1. Ir₄Rh₄Mg [No. 139], wavelength: 633, thickness: 10: PBEsol b* color value (+ yellow, − blue) 1, chroma C* 1, flat-surface solar absorptance 24 %, visible light transmission (VLT) at 10 nm film thickness 12 %, bandwidth of hyperbolic dispersion 0.00 eV, reflectivity difference ΔR between polarisations at λ = 633 nm 3 points